Simulation summary

C10H12Cl2CuN4O2 in P-1, neutral C vacancy, site 2i at 0.08 0.16 0.7, C-rich; r²SCAN+rVV10; E<sub>f</sub>: -0.4 eV